DFT results

## Cs2Sb4S7 in C2/c
AMSET without the carriers' screening of phonons (r2SCAN's bands fitted to HSE06's, with spin-orbit coupling) results
mobility of electrons at 600 K by AMSET: 4 cm²/(V s)
peak power factor with electrons at 600 K by AMSET: 2.9 μW/(cm K²)
Seebeck coefficient with 10¹⁹ electrons per cm³ at 600 K by AMSET: -415 μV/K
peak figure of merit with electrons at 600 K for an assumed lattice: 0.16
mobility of electrons at 600 K by AMSET along the second-best axis: 4 cm²/(V s)
rate at which polar phonons scatter electrons in the pure crystal at 600 K: 535.7 per ps

## AlGeTe3 in P-31m, temperature: 600, carriers: electrons, doping: 19
AMSET, without screening, in r2SCAN with spin-orbit coupling results
mobility of electrons at 600 K by AMSET: 42 cm²/(V s)
Seebeck coefficient with 10¹⁹ electrons per cm³ at 600 K by AMSET: -446 μV/K
peak power factor with electrons at 600 K by AMSET: 39.1 μW/(cm K²)

## In<sub>2</sub>Te<sub>2</sub>S in Imm2
AMSET without the carriers' screening of phonons (r2SCAN's bands fitted to HSE06's, with spin-orbit coupling) results
mobility of electrons at 600 K by AMSET: 91 cm²/(V s)
peak power factor with electrons at 600 K by AMSET: 14.8 μW/(cm K²)
Seebeck coefficient with 10¹⁹ electrons per cm³ at 600 K by AMSET: -195 μV/K
peak figure of merit with electrons at 600 K for an assumed lattice: 0.29
mobility of electrons at 600 K by AMSET along the second-best axis: 96 cm²/(V s)
rate at which polar phonons scatter electrons in the pure crystal at 600 K: 93.4 per ps

## PbCa<sub>3</sub>Se<sub>4</sub> in Pm-3m
AMSET without the carriers' screening of phonons (r2SCAN's bands fitted to HSE06's, with spin-orbit coupling) results
mobility of electrons at 600 K by AMSET: 181 cm²/(V s)
peak power factor with electrons at 600 K by AMSET: 1.8 μW/(cm K²)
Seebeck coefficient with 10¹⁹ electrons per cm³ at 600 K by AMSET: -105 μV/K
peak figure of merit with electrons at 600 K for an assumed lattice: 0.10
mobility of electrons at 600 K by AMSET along the second-best axis: 181 cm²/(V s)
rate at which polar phonons scatter electrons in the pure crystal at 600 K: 106.6 per ps

## Ag2InGaSe4 in I-4
AMSET without the carriers' screening of phonons (r2SCAN's bands fitted to HSE06's, with spin-orbit coupling) results
mobility of electrons at 600 K by AMSET: 237 cm²/(V s)
peak power factor with electrons at 600 K by AMSET: 5.2 μW/(cm K²)
Seebeck coefficient with 10¹⁹ electrons per cm³ at 600 K by AMSET: -140 μV/K
peak figure of merit with electrons at 600 K for an assumed lattice: 0.25
mobility of electrons at 600 K by AMSET along the second-best axis: 225 cm²/(V s)
rate at which polar phonons scatter electrons in the pure crystal at 600 K: 53.2 per ps

## HgCd3Se4 in P-43m
AMSET without the carriers' screening of phonons (r2SCAN's bands fitted to HSE06's, with spin-orbit coupling) results
mobility of electrons at 600 K by AMSET: 192 cm²/(V s)
peak power factor with electrons at 600 K by AMSET: 3.2 μW/(cm K²)
Seebeck coefficient with 10¹⁹ electrons per cm³ at 600 K by AMSET: -117 μV/K
peak figure of merit with electrons at 600 K for an assumed lattice: 0.17
mobility of electrons at 600 K by AMSET along the second-best axis: 192 cm²/(V s)
rate at which polar phonons scatter electrons in the pure crystal at 600 K: 86.9 per ps

## Si<sub>3</sub>As<sub>4</sub> in P-43m
AMSET without the carriers' screening of phonons (r2SCAN's bands fitted to HSE06's, with spin-orbit coupling) results
mobility of electrons at 600 K by AMSET: 390 cm²/(V s)
peak power factor with electrons at 600 K by AMSET: 67.1 μW/(cm K²)
Seebeck coefficient with 10¹⁹ electrons per cm³ at 600 K by AMSET: -358 μV/K
peak figure of merit with electrons at 600 K for an assumed lattice: 1.77
mobility of electrons at 600 K by AMSET along the second-best axis: 390 cm²/(V s)
rate at which polar phonons scatter electrons in the pure crystal at 600 K: 10.0 per ps

## MgHfN2 in I41/amd
AMSET without the carriers' screening of phonons (r2SCAN's bands fitted to HSE06's, with spin-orbit coupling) results
mobility of electrons at 600 K by AMSET: 64 cm²/(V s)
peak power factor with electrons at 600 K by AMSET: 4.3 μW/(cm K²)
Seebeck coefficient with 10¹⁹ electrons per cm³ at 600 K by AMSET: -209 μV/K
peak figure of merit with electrons at 600 K for an assumed lattice: 0.21
mobility of electrons at 600 K by AMSET along the second-best axis: 88 cm²/(V s)
rate at which polar phonons scatter electrons in the pure crystal at 600 K: 95.5 per ps

## Ag<sub>2</sub>CaGeS<sub>4</sub> in P-42m
AMSET without the carriers' screening of phonons (r2SCAN's bands fitted to HSE06's, with spin-orbit coupling) results
mobility of electrons at 600 K by AMSET: 34 cm²/(V s)
peak power factor with electrons at 600 K by AMSET: 6.7 μW/(cm K²)
Seebeck coefficient with 10¹⁹ electrons per cm³ at 600 K by AMSET: -303 μV/K
peak figure of merit with electrons at 600 K for an assumed lattice: 0.32
mobility of electrons at 600 K by AMSET along the second-best axis: 33 cm²/(V s)
rate at which polar phonons scatter electrons in the pure crystal at 600 K: 122.0 per ps

## Zn<sub>2</sub>SiTe<sub>4</sub> in I-4, temperature: 600, bands: hse06, carriers: electrons, doping: 19
AMSET without the carriers' screening of phonons (r2SCAN's bands fitted to HSE06's, with spin-orbit coupling) results
mobility of electrons at 600 K by AMSET: 68 cm²/(V s)
mobility of electrons at 600 K by AMSET along the second-best axis: 64 cm²/(V s)
share of polar phonons in the pure crystal's scattering of electrons at 600 K: 91 %
rate at which polar phonons scatter electrons in the pure crystal at 600 K: 64.5 per ps
mobility with 10¹⁹ electrons per cm³ at 600 K by AMSET: 54 cm²/(V s)
conductivity with 10¹⁹ electrons per cm³ at 600 K by AMSET: 87 S/cm

## Al<sub>2</sub>SiTe in I-42d, temperature: 600, carriers: electrons, doping: 19
AMSET, without screening, in r2SCAN with spin-orbit coupling results
mobility of electrons at 600 K by AMSET: 75 cm²/(V s)
Seebeck coefficient with 10¹⁹ electrons per cm³ at 600 K by AMSET: -385 μV/K
peak power factor with electrons at 600 K by AMSET: 28.5 μW/(cm K²)

## SnCa<sub>3</sub>F<sub>2</sub> in Cmcm
AMSET without the carriers' screening of phonons (r2SCAN's bands fitted to HSE06's, with spin-orbit coupling) results
mobility of electrons at 600 K by AMSET: 12 cm²/(V s)
peak power factor with electrons at 600 K by AMSET: 12.4 μW/(cm K²)
Seebeck coefficient with 10¹⁹ electrons per cm³ at 600 K by AMSET: -431 μV/K
peak figure of merit with electrons at 600 K for an assumed lattice: 0.52
mobility of electrons at 600 K by AMSET along the second-best axis: 5 cm²/(V s)
rate at which polar phonons scatter electrons in the pure crystal at 600 K: 251.5 per ps